Computed values

| compound | symmetry | theory | remark | result |
|---|---|---|---|---|
| pyrite-type ruthenium diselenide | - | HSE06 + spin-orbit coupling | - | intrinsic carrier conc. (T = 900 K) 1.3e+17 cm^-3 |
| CIPS (CIPS) | - | r²SCAN + spin-orbit coupling | - | intrinsic carrier conc. (T = 900 K) 9.4e+14 cm^-3 |
| sodium diselenide | P63/mmc, #194 | HSE06 + spin-orbit coupling | - | intrinsic carrier conc. (T = 600 K) 1.8e+14 cm^-3 |
| Cd4OS3 | Pmn21, #31 | HSE06 + spin-orbit coupling | - | intrinsic carrier conc. (T = 900 K) 7.1e+14 cm^-3 |
| ordered MgTe0.25Se0.75 | R3m, #160 | r²SCAN + spin-orbit coupling | - | intrinsic carrier conc. (T = 900 K) 1.2e+14 cm^-3 |
| K4ZnAs2 | R-3m, #166 | r²SCAN + spin-orbit coupling | The undoped crystal's own electrons and holes change the coefficient by 10 μV/K or more up to 10¹⁸ per cm³ at 900 K, and the second set's often at heavier doping and lower temperature too. Those values hang on the gap, and on giving electrons and holes the same relaxation time. r2SCAN usually makes a gap too narrow. HSE06 gives these bands a gap of 1.41 eV | intrinsic carrier conc. (T = 600 K) 1.8e+15 cm^-3 |
| lead cyanamide | Pnma, #62 | r²SCAN + spin-orbit coupling | - | intrinsic carrier conc. (T = 900 K) 2.4e+15 cm^-3 |
| Ba4BiPO | I4mm, #107 | HSE06 + spin-orbit coupling | - | intrinsic carrier conc. (T = 300 K) 8.2e+12 cm^-3 |
| half-Heusler TaFeSb | F-43m, #216 | HSE06 + spin-orbit coupling | - | intrinsic carrier conc. (T = 900 K) 1.7e+16 cm^-3 |
| γ′-gallium selenide | R-3m, #166 | r²SCAN + spin-orbit coupling | - | intrinsic carrier conc. (T = 600 K) 6.5e+13 cm^-3 |
| LiBaP | P63/mmc, #194 | r²SCAN + spin-orbit coupling | - | intrinsic carrier conc. (T = 600 K) 2.2e+14 cm^-3 |
| stibnite antimony trisulfide | - | r²SCAN + spin-orbit coupling | - | intrinsic carrier conc. (T = 600 K) 1.4e+14 cm^-3 |
| Heusler LiAg2In | Fm-3m, #225 | HSE06 + spin-orbit coupling | - | intrinsic carrier conc. (T = 300 K) 1.1e+22 cm^-3; intrinsic carrier conc. (T = 600 K) 1.1e+22 cm^-3; intrinsic carrier conc. (T = 900 K) 1.1e+22 cm^-3 |
| Ca3GaAs3 | Pnma, #62 | r²SCAN + spin-orbit coupling | The undoped crystal's own electrons and holes change the coefficient by 10 μV/K or more up to 10¹⁹ per cm³ at 900 K, and the second set's often at heavier doping and lower temperature too. Those values hang on the gap, and on giving electrons and holes the same relaxation time. r2SCAN usually makes a gap too narrow. HSE06 gives these bands a gap of 0.95 eV | intrinsic carrier conc. (T = 300 K) 2e+13 cm^-3 |
| half-Heusler TaCoSn | - | HSE06 + spin-orbit coupling | - | intrinsic carrier conc. (T = 900 K) 6.2e+16 cm^-3 |
| MgCd4Te5 | I-4m2 | r²SCAN + spin-orbit coupling | - | intrinsic carrier conc. (T = 600 K) 7e+13 cm^-3 |
| BaYAgSe2S | Cmcm, #63 | HSE06 + spin-orbit coupling | - | intrinsic carrier conc. (T = 900 K) 1.3e+14 cm^-3 |
| ordered W0.875Mo0.125Se2 | P-6m2, #187 | HSE06 + spin-orbit coupling | - | intrinsic carrier conc. (T = 600 K) 1.5e+14 cm^-3 |
| Ga2SnSe4 | Cccm, #66 | HSE06 + spin-orbit coupling | - | intrinsic carrier conc. (T = 900 K) 5.4e+14 cm^-3 |
| CuCd2GaSe4 | I-42m, #121 | HSE06 + spin-orbit coupling | - | intrinsic carrier conc. (T = 900 K) 9.6e+15 cm^-3 |
| Ba3Ta2S8 | P2/m, #10 | HSE06 + spin-orbit coupling | - | intrinsic carrier conc. (T = 600 K) 1e+14 cm^-3 |
| SrYAgTe2S | Cmcm | HSE06 + spin-orbit coupling | - | intrinsic carrier conc. (T = 600 K) 5e+13 cm^-3 |
| BaHfOS2 | P4/mmm | HSE06 + spin-orbit coupling | - | intrinsic carrier conc. (T = 900 K) 2.3e+14 cm^-3 |
| YCuS2 | P212121, #19 | r²SCAN + spin-orbit coupling | The undoped crystal's own electrons and holes change the coefficient by 10 μV/K or more up to 10¹⁸ per cm³ at 900 K, and the second set's often at heavier doping and lower temperature too. Those values hang on the gap, and on giving electrons and holes the same relaxation time. r2SCAN usually makes a gap too narrow. HSE06 gives these bands a gap of 2.10 eV | intrinsic carrier conc. (T = 600 K) 2.5e+14 cm^-3 |
| AgCuIn2Se4 | I-42m, #121 | HSE06 + spin-orbit coupling | - | intrinsic carrier conc. (T = 300 K) 3.7e+13 cm^-3; intrinsic carrier conc. (T = 600 K) 3.8e+16 cm^-3 |
| Ba4BiSbO | I4mm, #107 | HSE06 + spin-orbit coupling | - | intrinsic carrier conc. (T = 300 K) 5.8e+12 cm^-3 |
| Ga7Se10 | R32, #155 | r²SCAN + spin-orbit coupling | The holes are so heavy that they may hop rather than move in bands, which the calculation assumes | intrinsic carrier conc. (T = 900 K) 1.8e+15 cm^-3 |
| BiIn2GaS6 | P21/m | r²SCAN + spin-orbit coupling | - | intrinsic carrier conc. (T = 900 K) 2.3e+15 cm^-3 |
| Ga2S3 | Cm | r²SCAN + spin-orbit coupling | - | intrinsic carrier conc. (T = 900 K) 6.2e+14 cm^-3 |
| Pr2Ti2O5S2 | I4/mmm, #139 | hybrid DFT (HSE06) | - | intrinsic carrier conc. (T = 900 K) 5.6e+14 cm^-3 |
| KCuS | Pnma | r²SCAN + spin-orbit coupling | - | intrinsic carrier conc. (T = 900 K) 1.5e+15 cm^-3 |
| BaTeS3 | Pnma, #62 | r²SCAN + spin-orbit coupling | - | intrinsic carrier conc. (T = 900 K) 8.2e+14 cm^-3 |